Calculated properties

compound; case; functional; remark; electron affinity E(optimized neutral) − E(optimized anion) [eV]
gaseous C6F12O; name: perfluoro(2-methyl-3-pentanone); PBE0-D3(BJ)//ωB97X-D3(BJ); this method's mean absolute error is over its lab check's limit; 1.76